Formula; Symmetry; Case; Theory; Remark; Result
wurtzite GaN; -; arsenic incorporated on the gallium sublattice, charge +1, spin 1/2, about C3v symmetry, nucleus: Ga with 4 N at 1.93 to 1.99 Å, 5.17 Å from the atom with the most spin, mean of 3 alike; PBEsol on HSE06 geometries; this charge is never the stable one; "⁶⁹Ga quadrupolar coupling constant CQ 18.8 MHz; atomic spin population (Voronoi partitioning) 0.010 electrons"
β-Ga2O3; C2/m; C on O's site next to C on O's site, charge -1, spin 1/2, on the O site with 3 Ga at a mean 1.87 Å and the O site with 3 Ga at a mean 1.87 Å, about C2h symmetry, nucleus: Ga with 5 O at 1.96 to 2.25 Å and 1 C at 1.99 Å, 1.99 Å from the atom with the most spin, mean of 2 alike; DD-PBE0 on HSE06 geometries; -; "⁶⁹Ga quadrupolar coupling constant CQ -49.9 MHz; atomic spin population (Voronoi partitioning) 0.001 electrons"
InGaZnO4; P2/m; zinc-on-gallium antisite defect paired with an interstitial hydrogen atom, Ga and Zn ordered in rows, charge +1, spin 1/2, about C1 symmetry, nucleus: Ga with 5 O at 1.85 to 2.14 Å, 1.94 Å from the atom with the most spin; HSE06; -; "⁶⁹Ga quadrupolar coupling constant CQ 18.0 MHz; EFG asymmetry parameter η 0.77; atomic spin population (Voronoi partitioning) -0.010 electrons; s-orbital spin population in the atom's PAW sphere -0.004 electrons; p-orbital spin population in the atom's PAW sphere -0.009 electrons; d contribution to the site's PAW-sphere spin magnetisation -0.001 electrons"